We ran GFN1-xTB (tight binding) on MgTi4O8 (R-3m) (-1.6% biaxial strain in the (0001) plane) and found that its density of states within about 0.4 eV of the Fermi level is 0.726 states/eV per atom.
When BiHf2KO6 (Amm2, No. 38) (biaxially strained by +1.5% in the (001) plane) is calculated with DFT-PBE, the mean in-plane stress, positive in tension is 4.180 GPa.